DFT results

Formula; Symmetry; Method; Result
chalcopyrite CuBTe₂; -; an optimally tuned hybrid (PBE-based, with a spin-orbit correction); theoretical excess of the least direct gap over the band gap, by the optimally tuned hybrid 0.00 eV
LiBO₂; I4̄2d; an optimally tuned hybrid (PBE-based); "theoretical excess of the least direct gap over the band gap, by the optimally tuned hybrid 0.05 eV; tuned share of exact exchange at short range 35.9 %; spread of the Wannier function that it's tuned on 1.95 Å²"
Cd2PI; I-42d; an optimally tuned hybrid (PBE-based, with a spin-orbit correction); theoretical excess of the least direct gap over the band gap, by the optimally tuned hybrid 0.00 eV
CsIn₅(TeO₃)₄Br₈; P1; an optimally tuned hybrid (PBE-based, with a spin-orbit correction); theoretical excess of the least direct gap over the band gap, by the optimally tuned hybrid 0.00 eV
Sc6Si10O29; C2; an optimally tuned hybrid (PBE-based); "theoretical excess of the least direct gap over the band gap, by the optimally tuned hybrid 0.23 eV; tuned share of exact exchange at short range 35.0 %; spread of the Wannier function that it's tuned on 0.91 Å²"
CdIn₃AsSe₄; P1; an optimally tuned hybrid (PBE-based, with a spin-orbit correction); theoretical excess of the least direct gap over the band gap, by the optimally tuned hybrid 0.00 eV
PtHfO4; Cmmm; an optimally tuned hybrid (PBE-based, with a spin-orbit correction); theoretical excess of the least direct gap over the band gap, by the optimally tuned hybrid 0.03 eV
Zn₄B₆O₁₃; I4̄3m; an optimally tuned hybrid (PBE-based, with a spin-orbit correction); theoretical excess of the least direct gap over the band gap, by the optimally tuned hybrid 0.18 eV
anti-bixbyite Mg₃P₂; -; an optimally tuned hybrid (PBE-based); "theoretical excess of the least direct gap over the band gap, by the optimally tuned hybrid 0.00 eV; tuned share of exact exchange at short range 29.4 %; spread of the Wannier function that it's tuned on 2.84 Å²"
AlAsO4; Cmcm; an optimally tuned hybrid (PBE-based, with a spin-orbit correction); theoretical excess of the least direct gap over the band gap, by the optimally tuned hybrid 0.00 eV
Zn₂AsI; I4̄2d; an optimally tuned hybrid (PBE-based, with a spin-orbit correction); theoretical excess of the least direct gap over the band gap, by the optimally tuned hybrid 0.00 eV
CaMgO₂; R3̄m; an optimally tuned hybrid (PBE-based); "theoretical excess of the least direct gap over the band gap, by the optimally tuned hybrid 0.00 eV; tuned share of exact exchange at short range 30.1 %; spread of the Wannier function that it's tuned on 1.05 Å²"
IrAlSi; Aea2; an optimally tuned hybrid (PBE-based, with a spin-orbit correction); theoretical excess of the least direct gap over the band gap, by the optimally tuned hybrid 0.09 eV
AlC₂P; I4̄2d; an optimally tuned hybrid (PBE-based); "theoretical excess of the least direct gap over the band gap, by the optimally tuned hybrid 0.00 eV; tuned share of exact exchange at short range 23.9 %; spread of the Wannier function that it's tuned on 1.36 Å²"
AlN; F4̄3m; an optimally tuned hybrid (PBE-based); "theoretical excess of the least direct gap over the band gap, by the optimally tuned hybrid 1.01 eV; tuned share of exact exchange at short range 29.1 %; spread of the Wannier function that it's tuned on 1.29 Å²"
wurtzite AgBr; P6₃mc; an optimally tuned hybrid (PBE-based, with a spin-orbit correction); theoretical excess of the least direct gap over the band gap, by the optimally tuned hybrid 0.00 eV
InGeS₃; P3̄1m; an optimally tuned hybrid (PBE-based, with a spin-orbit correction); theoretical excess of the least direct gap over the band gap, by the optimally tuned hybrid 0.71 eV
cuprite (Cu₂O); -; an optimally tuned hybrid (PBE-based, with a spin-orbit correction); theoretical excess of the least direct gap over the band gap, by the optimally tuned hybrid 0.00 eV
TlBaMg₃V₃O₁₂; C2/c; an optimally tuned hybrid (PBE-based, with a spin-orbit correction); theoretical excess of the least direct gap over the band gap, by the optimally tuned hybrid 0.00 eV
GaAlGeSiAs₂; P3m1; an optimally tuned hybrid (PBE-based, with a spin-orbit correction); theoretical excess of the least direct gap over the band gap, by the optimally tuned hybrid 0.02 eV
B₂O₃NH₃; R3; an optimally tuned hybrid (PBE-based); "theoretical excess of the least direct gap over the band gap, by the optimally tuned hybrid 0.38 eV; tuned share of exact exchange at short range 35.7 %; spread of the Wannier function that it's tuned on 1.50 Å²"
Ag₂Zn₂GeSiTe₆; P2₁; an optimally tuned hybrid (PBE-based, with a spin-orbit correction); theoretical excess of the least direct gap over the band gap, by the optimally tuned hybrid 0.04 eV
Tl₂Si₂O₅; Pbcn; an optimally tuned hybrid (PBE-based, with a spin-orbit correction); theoretical excess of the least direct gap over the band gap, by the optimally tuned hybrid 0.30 eV
LiTiPtGa; F4̄3m; an optimally tuned hybrid (PBE-based, with a spin-orbit correction); theoretical excess of the least direct gap over the band gap, by the optimally tuned hybrid 0.35 eV